DFT results

1. a-SiO2 (1.4 free OH nm⁻²), etch step (*O)2Si(OH)2 + H2O(g) → (*O)Si(OH)3 + *OH (H2O breaking the Si-O back bond, with a neighbouring group of the surface as the proton's relay; once the site has reacted with 1 H2O), Si site with initial Si-O bond lengths of 1.61, 1.62, 1.63 and 1.63 Å, cleavage of the 1.63 Å bond, 1.45 nm² surface cell: RPBE//r2SCAN+rVV10 (remark: not checked against measurements; one patch of a glass that a learned potential made; one site of one small amorphous model; the surface is metastable, as it has a lower form) adsorption energy before reaction (negative if bound) -0.01 eV, reaction energy (from the separated reactants to the product) 0.24 eV, reaction energy (from the separated reactants to the product, at the best site found) -0.39 eV
2. otherwise Cl-covered Ge(001)-2×1, reaction SnCl4(g) → SnCl3* + Cl* (dissociative adsorption) at the two atoms of one dimer (bare Ge and bare Ge), 2.56 nm² cell: r2SCAN+rVV10 (remark: not checked against measurements) adsorption energy before reaction (negative if bound) -0.71 eV, reaction energy (from the separated reactants to the product) -1.87 eV
3. Si(100)-(2×1), with one H on each dimer atom, etch step (*Si)SiCl3 + Cl(g) → *Si• + SiCl4(g) (Cl• breaking the last Si-Si back bond; once the site has reacted with 2 HCl), 1.18 nm² cell: HSE06-D3(BJ)//r2SCAN+rVV10 (remark: not checked against measurements; without the halogen atom's spin-orbit coupling) adsorption energy before reaction (negative if bound) -0.20 eV